Computed values

Task: estimate the r2SCAN meta-GGA result for a complex of a calcium-on-hafnium substitution and interstitial copper in monoclinic hafnium(IV) oxide (charge state -3).
Answer: Bader charge of O (one atom 1.7 Å from the defect's centre) -1.29 e, Bader charge of O (one atom 1.8 Å from the defect's centre) -1.27 e, Bader charge of O (one atom 2.5 Å from the defect's centre) -1.29 e, Bader charge of O (one atom 2.7 Å from the defect's centre) -1.36 e, Bader charge of O (one atom 2.9 Å from the defect's centre) -1.36 e and Bader charge of O (one atom 3.0 Å from the defect's centre) -1.37 e